DFT results

Formula & Space group & Theory & Computed least direct gap [eV] \\
\hline
Gd3AuO6 & P-1 & HSE06 & 3.53 \\